Computed values

Mo(110), with half a layer of O in threefold hollows (2×1), O atom (in C9H21O3Ti; bonded to C and Ti, and to Mo of the surface) of reacted Ti(OiPr)4 (split into C9H21O3Ti (on Mo and O) and C3H7O (on Mo)), coverage 0.55 per nm²; r2SCAN+rVV10 (remark: other products may be lower); bond length O-C 1.45 Å; bond length O-Ti 1.98 Å; bond length O-Mo (to the surface) 2.16 Å; height above the adsorbate-free surface's top heavy atom 1.1 Å